DFT results

At the vdW-DF2 level, L12 ZrPt₃ shows an average DOS within approximately ±0.2 eV of the Fermi level of 0.313 states/eV per atom and a mean magnitude of the group velocity on the Fermi surface of 2.630 10⁵ m/s.